* Ti2TcO6 (P2/m, no. 10): r²SCAN largest site-resolved magnetic moment 1.54 μB, μ_0M_s 0.00 T
* Fe2(P2O7)Cl2 (P-3, no. 147): r²SCAN+U largest site-resolved magnetic moment 3.83 μB, μ_0M_s 0.00 T, min(E_non-FM) − EFM -6 meV per magnetic atom
* VMo2N4 (Pnnm, no. 58): r²SCAN largest site-resolved magnetic moment 0.75 μB, μ_0M_s 0.00 T, abs(P(EF)) 0.00 %, min(E_non-FM) − EFM -71 meV per magnetic atom
* NiCr2ZrO6 (R-3, no. 148): r²SCAN+U largest site-resolved magnetic moment 2.42 μB, μ_0M_s 0.00 T, min(E_non-FM) − EFM -45 meV per magnetic atom
* IrV2O7 (P2_1/m, no. 11): r²SCAN+rVV10 (remark: the magnetic order is undecided) largest site-resolved magnetic moment 0.21 μB, μ_0M_s 0.00 T, abs(P(EF)) 0.00 %, min(E_non-FM) − EFM -2 meV per magnetic atom
* FeCo2Ni (P-3m1): r²SCAN largest site-resolved magnetic moment 3.01 μB, μ_0M_s 1.92 T, abs(P(EF)) 66 %, min(E_non-FM) − EFM 22 meV per magnetic atom
* Sc3Si2 (P4/mbm, no. 127): r²SCAN (remark: the magnetic order is undecided) largest site-resolved magnetic moment 0.14 μB, μ_0M_s 0.07 T, abs(P(EF)) 9 %, min(E_non-FM) − EFM 2.1 meV per magnetic atom
* RuWO6 (P21/c): r²SCAN+rVV10 (remark: the magnetic order is undecided) largest site-resolved magnetic moment 0.34 μB, μ_0M_s 0.00 T, abs(P(EF)) 0.00 %, min(E_non-FM) − EFM -1 meV per magnetic atom
* Sc2TiAl (P63/mcm): r²SCAN (remark: the magnetic order is undecided) largest site-resolved magnetic moment 1.00 μB, μ_0M_s 0.29 T, abs(P(EF)) 6 %, min(E_non-FM) − EFM 1 meV per magnetic atom
* SrCoPd (P2_1/m, no. 11): r²SCAN (remark: the magnetic order is undecided) largest site-resolved magnetic moment 2.04 μB, μ_0M_s 0.33 T, abs(P(EF)) 48 %, min(E_non-FM) − EFM 0.0 meV per magnetic atom
* WNF (P-62m, no. 189): r²SCAN largest site-resolved magnetic moment 0.41 μB, μ_0M_s 0.00 T, abs(P(EF)) 0.00 %, min(E_non-FM) − EFM -43 meV per magnetic atom
* LaTi3O6 (C2/m): r²SCAN+U largest site-resolved magnetic moment 0.64 μB, μ_0M_s 0.00 T, min(E_non-FM) − EFM -16 meV per magnetic atom